Calculated properties

* Li$_2$CuBrCl$_2$ in Cmc2$_1$, no. 36: r2SCAN with spin–orbit coupling hole-band spin splitting 10 meV, conduction-band spin splitting 0.00 meV
* Co$_3$AuAl$_4$ in P4/mmm, no. 123: r²SCAN reflectance at 450 nm 45 %, reflectance at 550 nm 41 %, reflectance at 633 nm 36 %, reflectance at 650 nm 36 %
* Ti3PdC in Imma: r²SCAN reflection dip wavelength λ$_{dip}$ 540 nm, reflectance at the local minimum of the reflection spectrum 44 %
* K4BeAs2 in R-3m: r2SCAN+rVV10 3p orbital population per K atom (occupied states) 6.0, mean energy of the filled potassium 3p states measured from the valence band edge -14.34 eV, 4s orbital population per As atom (occupied states) 1.6, mean energy of the filled arsenic 4s states measured from the valence band edge -9.16 eV, 4p orbital population per As atom (occupied states) 4.4, mean energy of the filled arsenic 4p states measured from the valence band edge -0.87 eV
* TiTaC in C2/m, no. 12: r²SCAN average interband ε₂ between 800 and 2500 nm 17
* Rb$_2$AgScI$_6$ in Fm$\bar{3}$m, no. 225: r2SCAN+rVV10 conduction-band effective mass 2.10 m_e
* Y2CoIrB2N2 in P-4m2: r²SCAN average interband ε₂ between 800 and 2500 nm 22
* C$_{12}$H$_{16}$Br$_2$N$_2$Na$_2$O$_7$S$_2$ in C2, no. 5: r2SCAN+rVV10 hole effective mass along [010] 15 m_e